Computed values

BaTiN2 (space group P4/nmm) was studied in PBEsol, where its elastic stiffness c33 equals 139.4 GPa, its elastic stiffness c44 equals 35.08 GPa, its νH equals 0.314, its polycrystalline longitudinal sound velocity equals 5.601 km/s, its transverse sound velocity vt of the polycrystalline aggregate equals 2.914 km/s and its Debye temperature (elastic) equals 389.0 K. LaRu2SiAs (space group I4mm) was studied in HSE06, where its elastic stiffness c33 equals 175.6 GPa, its elastic stiffness c44 equals 90.98 GPa, its νH equals 0.221, its polycrystalline longitudinal sound velocity equals 5.639 km/s, its transverse sound velocity vt of the polycrystalline aggregate equals 3.376 km/s and its Debye temperature (elastic) equals 425.1 K.